DFT results

We ran r2SCAN+rVV10 on perovskite-phase KTaO3 with Na occupying 4 of the K sites in 8 formula units (one quasi-random cell, stress-free, space group Pmm2) (remark: not checked against measurements; functionals give different space groups) and found that its effective coordination number of Na is 10.8, its largest displacement of Na from its ideal site is 0.02 Å, its mean bond length of Ta is 1.982 Å, its shortest bond of Ta is 1.971 Å, its effective coordination number of Ta is 6 and its largest displacement of Ta from its ideal site is 0.02 Å.